compound	space group	case	theory	cell volume per atom [Å³/atom]
Co2PtNi2	R-3m, rhombohedral	-	PBEsol	11.7
RbAu3PI	P3m1, trigonal	-	MACE-MPA-0 (machine-learned potential)	35.4
CaCu2Ge2	I4/mmm	-	PET-OMat-S (machine-learned potential)	17.7
Zn2HfSnO6	R3, rhombohedral	-1.6% biaxial strain in the (10-10) plane	MACE-MPA-0 (machine-learned potential)	11.7
K2NiF4-type Sr2ZrO4	-	-0.8% uniaxial strain along [001]	PET-OMAD-S (machine-learned potential)	15.1
CoAu2Ag	C2/m	-0.8% uniaxial strain along [100]	PBEsol	15.5
Ge2V2Te5	P3m1, trigonal	-	rVV10	27.6
mercury(II) arsenide	Pn-3m, cubic	-	PBE	28.5
In2GaAlS6	P-6m2, hexagonal	-	SevenNet-0 (machine-learned potential)	21.6
GaAlSb2	Cm, monoclinic	-1.6% uniaxial strain along [001]	PET-OMAD-S (machine-learned potential)	28.6
Ga7P3Sb4	R3m	+1% uniaxial strain along [0001]	BLYP+D3(BJ)	25.6
InAl2NP2	I-4m2, tetragonal	-	PET-OMat-S (machine-learned potential)	18.2